{"formula": "ordered PtGe0.5Si0.5(010) surface", "sg": "P2_1/m", "case": "5.5 Å film", "xc": "PBEsol", "surface energy [J/m²]": 1.52}
{"formula": "gallium arsenide (GaAs)", "case": "(110) slab, 8.0 Å film", "xc": "PBEsol", "calculated band gap [eV]": 0.91, "experiment": "bulk GaAs (sphalerite, F-43m): band gap 1.43 eV (at Γ)"}
{"formula": "Li2AgSn", "sg": "F-43m", "case": "neutral Li-site vacancy (VLi) (next to 4 Ag and 4 Li), 32-atom cell, from the pure elements", "xc": "PBE", "formation energy [eV]": 1.26}
{"formula": "Sc2TiSiO7", "sg": "Cm", "xc": "PBEsol", "bulk modulus [GPa]": 147}
{"formula": "PtAu(110) surface", "sg": "P4/mmm", "case": "8.0 Å film", "xc": "PBE", "work function [eV]": 5.50}
{"formula": "barium aluminum tantalate (Ba2AlTaO6)", "sg": "P4/mmm", "case": "neutral Ba-site vacancy (VBa), 40-atom cell", "xc": "r2SCAN", "remark": "doubtful", "net spin moment of the cell [μB]": 2}
{"formula": "MgCd2O3(11-20) surface", "sg": "P3m1", "case": "5.2 Å film", "xc": "PBE", "ionization energy [eV]": 5.43}
{"formula": "HfZr3TiN5", "sg": "Imm2", "xc": "LDA", "density of states within about 0.4 eV of the Fermi level [states/eV per atom]": 0.354}
{"formula": "Ta2VC3(010) surface", "sg": "Immm", "case": "4.4 Å film", "xc": "PBEsol", "work function [eV]": 3.60}
{"formula": "Pb5SSe2Te2(010) surface", "sg": "R3m", "case": "6.6 Å film", "xc": "PBE", "electron affinity [eV]": 3.97}
{"formula": "PbZrSn2O8", "sg": "Cmm2", "xc": "TPSS", "remark": "doubtful: it includes the strain energy of another functional's geometry", "energy of mixing from PbSn3O8 and PbZr3O8 in the Cmmm structure [meV/atom]": 9.711}
{"formula": "MoAl12", "sg": "Im-3", "case": "(001) surface, 11.3 Å film", "xc": "PBEsol", "mean distance to the nearest neighbour [Å]": 2.685, "distance between the film's outermost nuclei [Å]": 10.02, "shortest distance between two atoms [Å]": 2.622}